amorphous InGaZnO4 (a-InGaZnO4), In atom (neighbours O at 2.09, 2.09, 2.14 and 2.30 Å; H at 1.84 Å; nearest metal Ga at 3.14 Å; 1.84 Å from the defect) at an O vacancy holding one H (charge -1; as H on metal; the missing O was bonded to 1 In, 2 Ga and 1 Zn; nearest metals Ga at 2.0 Å, Zn at 2.0 Å, Ga at 2.2 Å, In at 2.4 Å and Zn at 3.3 Å) / HSE06 ΔSCF on r2SCAN geometries (remark: not checked against measurements; a learned potential made the glass; it may ionize in a larger cell; metals trap two of the electrons, and in HSE06 such forms are almost never as stable as charge +1; without the cell's charged background, about 0.2 eV higher per unit of positive charge) / core-level In 3d binding-energy shift (relative to its element's mean in the defect-free film) -0.51 eV
4H-Ag, J ∥ [1-100] on (11-20), single crystal, Fuchs-Sondheimer-type diffuse surfaces with p = 0 / r2SCAN + a Boltzmann size-effect model / thin-film resistivity at 295 K (5 nm thick) 12.1 μΩ cm / thin-film resistivity at 295 K (10 nm thick) 7.28 μΩ cm / thin-film resistivity at 295 K (20 nm thick) 4.63 μΩ cm
atomic B on the Al-terminated θ-CuAl2(001) surface, 1.4 B/nm², most stable site / r2SCAN+rVV10 on rescaled rev-vdW-DF2 geometries (remark: the same calculation in rev-vdW-DF2 missed its lab check on pure metals) / adsorption energy (B taken from gaseous BH3 minus 3/2 H2, negative if exothermic) -0.10 eV
amorphous oxide with a metal composition of In:Ga:Zn = 1:1:2, Ga atom (neighbours O at 1.87, 1.87 and 1.87 Å; nearest metal Ga at 2.90 Å; 1.61 Å from the defect) with the most spin in its sphere at an O vacancy (charge +1; the missing O was bonded to 2 Ga and 1 Zn; nearest metals Ga at 1.6 Å, Ga at 2.0 Å, Zn at 2.3 Å, Zn at 3.5 Å and Ga at 3.6 Å) / LAK on r2SCAN geometries (remark: not checked against measurements; a learned potential made the glass; the isotropic part lacks core polarization; this form is never the stable one in HSE06) / isotropic ⁶⁹Ga hyperfine coupling 1837 MHz / principal ⁶⁹Ga hyperfine value (smallest in size) 1763 MHz / principal ⁶⁹Ga hyperfine value (middle in size) 1764 MHz / principal ⁶⁹Ga hyperfine value (largest in size) 1982 MHz
amorphous oxide with a metal composition of In:Ga:Zn = 4:2:3, O atom (of a hydroxyl; neighbours Zn at 1.96 Å (which has 3 O), In at 2.08 Å (6 O); H at 0.970 Å; 0.97 Å from the defect) at an O vacancy holding two H (charge +2; as one H on metal and a hydroxyl; the missing O was bonded to 3 In and 1 Zn; nearest metals In at 2.0 Å, Zn at 2.1 Å, In at 2.3 Å, In at 2.7 Å and Ga at 3.1 Å) / HSE06 on r2SCAN geometries (remark: such values missed their lab check; a learned potential made the glass) / quadrupole coupling C_Q of ¹⁷O -6.71 MHz / field-gradient asymmetry η 0.66
gaseous SiMeCl, name: chloro(methyl)silicon / PBE0-D3(BJ)//ωB97X-D3(BJ) (remark: not checked against measurements) / vertical ionization energy 8.82 eV / adiabatic ionization energy 8.40 eV / vertical electron affinity 0.76 eV / anion vertical detachment energy 1.11 eV
isolated slab with 6 metal-atom layers built from bulk antipolar Pbca ZrO2 in the (001) orientation, orientation referred to a 10.1 Å × 5.3 Å × 5.1 Å cell, in-plane strain εxx = εyy = +1.5%, uncovered faces / one-shot HSE06 on r2SCAN+rVV10 orbitals and geometries (remark: not checked against measurements) / surface energy (mean of both faces, relative to the equally strained crystal) 1.53 J/m² / energy relative to the bulk monoclinic (P21/c) phase without strain 517.0 meV per cation / energy of the equally strained crystal that it was cut from relative to the bulk monoclinic (P21/c) phase without strain 82.1 meV per cation
the gas-phase dissociative electron attachment e⁻ + RhMe(CO)3 → Rh(CO)3 + CH3⁻ / B2GP-PLYP-D3(BJ)//ωB97X-D3(BJ) (remark: not checked against measurements) / thermochemical threshold energy at 0 K 2.45 eV
SiH3CH3* → CH3* + SiH3* on Si-terminated CoSi2(111) / harmonic transition-state theory on r2SCAN+rVV10//rev-vdW-DF2 (remark: the same calculation in rev-vdW-DF2 missed its lab check on barriers) / log10 of the forward rate constant in s⁻¹ (200 °C) -5.6 / log10 of the forward rate constant in s⁻¹ (300 °C) -2.6 / log10 of the forward rate constant in s⁻¹ (400 °C) -0.5 / log10 of the backward rate constant in s⁻¹ (300 °C, per site at unit coverages) -9.9 / log10 of the reaction probability per collision from the gas (300 °C) -15.2
aqueous Ge-Si scission with HF2⁻ as the etching species (Ge(SiH3)(OH)2-SiH3 cluster for SiGe), direct mechanism with no adduct intermediate, 4 additional explicit waters, etchant concentration 1 mol/L / ωB97M-V/C-PCM//B3LYP-D4 (remark: this method missed its lab check; the change with temperature is unreliable; ωB97M-V's barriers for Ge and SiGe are far above those from measured etch rates) / log10 of the Eyring rate per bond in s⁻¹ (80 °C, 1 mol/L of etchant) -8.5
interstitial O at the (112)[1-10] symmetric tilt grain boundary in C11b MoSi2, areal solute density 1.22 atoms/nm² / r2SCAN / shortest O-Si distance 1.67 Å / Bader charge of the O solute -1.73 e / expansion normal to the boundary, relative to the clean one 0.08 Å
a-HfO2 with W(110) top and bottom electrodes, mean line of the regular Hf atoms 3 to 5.5 Å from the metal in the amorphous HfO2 in a stack / r2SCAN ΔSCF (remark: one small model of the interface; the stack has a lower, rebuilt form; the oxide's binding energies are probably too high) / difference of the Hf 4f binding energy from that of gaseous HfF4 (the solid's counted from the Fermi level, and the gas's from the vacuum level) -8.48 eV